formula, system, functional, remark, ground-state q_Bader(O) [e], "O Bader charge (core-hole state, incl. hole charge) [e]"
AlN(0001) with OH (θ = 3/4) and H2O (θ = 1/4) coadsorbed on separate top-layer Al atoms, "surface O atom (bonded to Al, and to Si of the adsorbate; 0.1 Å above the adsorbate-free surface's top heavy atom) beside intact adsorbed SiCl4, coverage 1.00 per nm²", r2SCAN on r2SCAN+rVV10 geometries, "the slab has an unscreened polarization field; the surface is metastable, as it has a lower form; partly dissociated, with a bond stretched by over 18%; a bond of the surface opens", -1.62, -0.92